Calculations on MoO2Cl2 adsorbed on a full inhibitor layer of methanethiol (bound by MeSH + OH* → CH3S* + H2O; 4.5 per nm²), less one molecule per cell, on a-Al2O3 with a surface OH coverage of 7.2 per nm² (supercell area of 1.11 nm²) with optB88-vdW//r²SCAN+rVV10 (remark: not checked against measurements; includes a rearrangement of the surface; one patch of a glass that a learned potential made; the slab has a lower form) yield a molecular adsorption energy (negative if bound) of -1.37 eV.
With r²SCAN+rVV10, we obtain for bis(tert-butylimido)bis(dimethylamido)molybdenum adsorbed on a full inhibitor layer of butylphosphonic acid (bound by BuPO3H2 → PC4H10O3* + ½ H2; 5.6 per nm²), less one molecule per cell, on clean (100) surface of TiN (supercell area of 1.78 nm²) (remark: not checked against measurements) a molecular adsorption energy (negative if bound) of -0.71 eV.
With optB88-vdW//r²SCAN+rVV10, we obtain for tetrakis(dimethylamido)hafnium adsorbed on a full inhibitor layer of pivalic acid (bound by tBuCOOH + NH2* → C5H9O2* + NH3; 3.4 per nm²) on amorphous Si3N4, surface groups: 4.3 NH2/nm² + 4.3 NH/nm² (supercell area of 1.16 nm²) (remark: not checked against measurements; one patch of a glass that a learned potential made; the slab has a lower form) a molecular adsorption energy (negative if bound) of -0.89 eV.
With rev-vdW-DF2//r²SCAN+rVV10, we obtain for tetrakis(dimethylamido)zirconium adsorbed on clean (111) facet of Cu (supercell area of 0.88 nm²) (remark: this method missed its lab check on desorption; crowded by its periodic images) a molecular adsorption energy (negative if bound) of -1.43 eV.